Calculated properties

monoclinic AlGaBSb$_3$ [Cm, monoclinic] was studied in r2SCAN meta-GGA, where its B$_0$ equals 66 GPa.

Within rVV10, monoclinic C$_{12}$H$_{14}$N$_2$O$_2$Te$_4$ [P2$_1$/c, monoclinic] is found to have a B$_0$ of 12 GPa.

Within SevenNet-l3i5 (machine-learned potential), trigonal Cu$_2$ScLaO$_4$ [P-3m1, trigonal] is found to have a B$_0$ of 105 GPa.

monoclinic Co$_5$Ti [Cm, monoclinic] was studied in DFT (PBEsol), where its B$_0$ equals 218 GPa.

Within PET-MAD-S 1.6 (machine-learned potential), orthorhombic Hf$_2$TiZr$_3$Ge$_4$ [Amm2, orthorhombic] is found to have a B$_0$ of 112 GPa.

Within GFN1-xTB (tight binding), orthorhombic AlGa$_3$P$_3$As [Pmm2, orthorhombic] is found to have a B$_0$ of 66 GPa.

Within PET-MAD-S 1.6 (machine-learned potential), monoclinic VTa$_7$C$_4$ [Pm, monoclinic] is found to have a B$_0$ of 250 GPa.

rhombohedral Zn$_4$HgS$_2$Se$_3$ [R3m, rhombohedral] was studied in Stillinger-Weber (force field), where its B$_0$ equals 72 GPa.

Within SevenNet-l3i5 (machine-learned potential), tetragonal In$_3$LiP$_2$Te$_2$ [P-4m2, tetragonal] is found to have a B$_0$ of 32 GPa.

Within DFT-LDA, cubic GaYBr$_6$ [Fm-3m, cubic] is found to have a B$_0$ of 38 GPa.

monoclinic Ni$_3$Pt$_5$Co$_2$ [C2/m, monoclinic] was studied in EAM (force field), where its B$_0$ equals 222 GPa.

Within MACE-MPA-0 (machine-learned potential), Cu3P2 [P42/nmc] is found to have a B$_0$ of 86 GPa.